Formula & Space group & Functional & Lowest Γ-point optical phonon frequency from a machine-learned potential (negative if imaginary) [cm^-1] & MLIP highest zone-center phonon frequency without the non-analytical correction [cm^-1] & Lowest phonon frequency at cell-doubling wavevectors from a machine-learning potential (negative if imaginary) [cm^-1] & Largest imaginary phonon frequency from a machine-learning potential (given as negative, 0 if none) [cm^-1] & MLIP maximum phonon frequency [cm^-1] \\
\hline
monoclinic FeTiSiO$_5$ & C2/c & PET-OMat, harmonic (on a structure that the potential relaxed and DFT didn't) & -171 & 958 & -163 & -171 & 1007 \\